Calculated properties

| compound | symmetry | system | method | remark | result |
|---|---|---|---|---|---|
| AgCu2AuSn2 | Cmcm | (010) surface, 12.6 Å film | GGA-PBEsol | - | DOS near EF (about ±0.2 eV) 0.345 states/eV per atom |
| SrMg₃La₂ (110) surface | P4/mmm, no. 123 | film thickness 8.4 Å | r²SCAN | doubtful | DOS near EF (about ±0.2 eV) 1.143 states/eV per atom |
| AuSn₂Sb (112̄0) surface | R3̄m, no. 166 | film thickness 4.2 Å | r2SCAN+SOC | - | DOS near EF (about ±0.2 eV) 0.463 states/eV per atom |
| BaSr | - | (001) film, t ≈ 10 Å, outermost Ba atoms replaced with La | BEEF-vdW | - | DOS near EF (about ±0.2 eV) 1.804 states/eV per atom |
| Sr₂Ag (100) surface | Pnma, no. 62 | film thickness 8.8 Å | r2SCAN+SOC | - | DOS near EF (about ±0.2 eV) 0.777 states/eV per atom |
| VGaO₃ | P6₃/mmc, no. 194 | - | r²SCAN | doubtful: the run may have ended in a false, metastable or unconverged electronic or spin state | DOS near EF (about ±0.2 eV) 0.962 states/eV per atom; spin polarization ratio near the Fermi energy 100 % |
| Ti₂Nb₃N₅ (001) surface | C2/m, no. 12 | film thickness 14.5 Å | GGA-PBEsol | - | DOS near EF (about ±0.2 eV) 0.378 states/eV per atom |
| AgCuGa₄ (101) surface | P4/mmm, no. 123 | film thickness 13.7 Å | HSE06 | - | DOS near EF (about ±0.2 eV) 0.297 states/eV per atom |
| CoAlGe | P4/nmm, no. 129 | - | SOGGA | - | DOS near EF (about ±0.2 eV) 0.431 states/eV per atom; spin polarization ratio near the Fermi energy 25.12 %; max. atomic spin moment ms 0.464 μB |
| BaCa₂Mg (110) surface | P4/mmm, no. 123 | film thickness 11.1 Å | WC | - | DOS near EF (about ±0.2 eV) 1.417 states/eV per atom |
| Ta₅Mo | P3̄m1, no. 164 | - | r²SCAN | - | DOS near EF (about ±0.2 eV) 1.056 states/eV per atom |
| Mn₂ZnO₆ | P3̄1m, no. 162 | - | r²SCAN | - | DOS near EF (about ±0.2 eV) 0.411 states/eV per atom; spin polarization ratio near the Fermi energy 100 %; isotropic shear modulus μ (Hill approximation) 61.14 GPa; Hill-averaged Young's modulus 163.1 GPa; elastic constant C11 306.8 GPa; elastic constant C12 130.2 GPa |
| HfTiSe₂Te₂ | Cm, no. 8 | sheet, 2-layer slab | LDA | - | DOS near EF (about ±0.2 eV) 0.272 states/eV per atom |
| Sc₄NbCo₅ (101) surface | P4/mmm, no. 123 | film thickness 12.1 Å | HISS | - | DOS near EF (about ±0.2 eV) 0.285 states/eV per atom; spin polarization ratio near the Fermi energy 57.63 %; max. atomic spin moment ms 2.076 μB |
| Mg₆Rh₂Pd | P3̄m1, no. 164 | - | r2SCAN+rVV10 | - | DOS near EF (about ±0.2 eV) 0.257 states/eV per atom |
| Hf₂GaN (112̄0) surface | R3m, no. 160 | film thickness 9.5 Å | vdW-DF3-opt1 | - | DOS near EF (about ±0.2 eV) 0.552 states/eV per atom |
| Ti₅Nb (010) surface | Amm2, no. 38 | film thickness 9.8 Å | r2SCAN+D3(BJ)-ATM | - | DOS near EF (about ±0.2 eV) 1.266 states/eV per atom |
| SrCoGe2 | R-3m | (11-20) surface, 4.0 Å film | HSE06 | - | DOS near EF (about ±0.2 eV) 0.406 states/eV per atom; max. atomic spin moment ms 1.859 μB |
| Pd2Te2SeS | P3m1 | sheet, 3 layers | r2SCAN+D3(BJ) | - | DOS near EF (about ±0.2 eV) 0.374 states/eV per atom |
| hcp Sn | P63/mmc | (0001) surface, 10.7 Å film | r²SCAN | - | DOS near EF (about ±0.2 eV) 0.517 states/eV per atom |
| AuSn₃Sb (001) surface | P2₁/c, no. 14 | film thickness 5.9 Å | PBEsol+D3(BJ) | doubtful | DOS near EF (about ±0.2 eV) 0.546 states/eV per atom |
| FeCo₅Ga₄ (110) surface | P4/mmm, no. 123 | film thickness 6.0 Å | HSE06 | - | DOS near EF (about ±0.2 eV) 0.197 states/eV per atom; spin polarization ratio near the Fermi energy 19.61 %; max. atomic spin moment ms 3.342 μB |
| Pt4NiCu5 | - | (100) film, about 13 Å thick (on the ordered crystal's own axes), with Ag for the outermost Cu | BLYP | - | DOS near EF (about ±0.2 eV) 0.753 states/eV per atom; spin polarization ratio near the Fermi energy -24.96 %; max. atomic spin moment ms 0.643 μB |
| Fe₅Ga (100) surface | Cmmm, no. 65 | film thickness 3.9 Å | HSE06 | - | DOS near EF (about ±0.2 eV) 0.292 states/eV per atom; spin polarization ratio near the Fermi energy -14.66 %; max. atomic spin moment ms 3.264 μB |
| SmRh2B2C | I4/mmm | - | HSE06 | - | DOS near EF (about ±0.2 eV) 0.224 states/eV per atom; spin polarization ratio near the Fermi energy -2.34 %; max. atomic spin moment ms 5.060 μB |
| In₂TeSe (112̄0) surface | R3̄m, no. 166 | film thickness 8.5 Å | r²SCAN | - | DOS near EF (about ±0.2 eV) 0.174 states/eV per atom |
| TaFeGe | P63mc | - | GGA-PBEsol | - | DOS near EF (about ±0.2 eV) 0.695 states/eV per atom; spin polarization ratio near the Fermi energy -63.74 %; isotropic shear modulus μ (Hill approximation) 87.05 GPa; Hill-averaged Young's modulus 227.9 GPa; elastic constant C11 347.7 GPa; elastic constant C12 163.2 GPa |
| In₃GaTe₄ (112̄0) surface | R3̄m, no. 166 | film thickness 10.7 Å | GGA-PBEsol | - | DOS near EF (about ±0.2 eV) 0.214 states/eV per atom |
| GdTiO3 | Pnma | (001) surface, 10.7 Å film | GGA-PBEsol | - | DOS near EF (about ±0.2 eV) 0.738 states/eV per atom; spin polarization ratio near the Fermi energy -70.83 %; max. atomic spin moment ms 6.826 μB |
| Sc₃Mn₂PdGe₃ | Amm2, no. 38 | - | r²SCAN | not the ground state | DOS near EF (about ±0.2 eV) 0.447 states/eV per atom; spin polarization ratio near the Fermi energy 1.77 %; max. atomic spin moment ms 3.801 μB |
| MoRu4Co | P-6m2 | - | vdW-DF2 | - | DOS near EF (about ±0.2 eV) 1.014 states/eV per atom; spin polarization ratio near the Fermi energy -5.41 %; max. atomic spin moment ms 1.265 μB |
| MgIrZn₂ (100) surface | I4/mmm, no. 139 | film thickness 7.6 Å | HSE06 | doubtful | DOS near EF (about ±0.2 eV) 0.426 states/eV per atom |